Calculated properties

compound & space group & system & functional & remark & result \\
\hline
Sr₂ScO₃F (101) & No. 129 & terminated by O (out of ScO), with Sc (out of ScO) and OF beneath & r2SCAN & - & energy of the lowest unoccupied surface state below the CBM 0.57 eV; isotropic part of the surface stress tensor (positive for tension) 1.4 N/m \\
C₁₅H₁₂Br₂N₂O₃ & No. 9 & H vacancy, lattice site 4a (0.25 0.03 0.76), host decomposition products as atomic reservoirs & r2SCAN+rVV10 with HSE06 band edges & further charges may be stable & defect formation energy at mid-gap 1.43 eV \\